Calculated properties

Compound	Symmetry	Case	Theory	Formation energy [eV]
BeCdSn<sub>2</sub>P<sub>4</sub>	I-4	neutral missing Cd atom (V<sub>Cd</sub>), cadmium-rich environment	r²SCAN+rVV10	3.00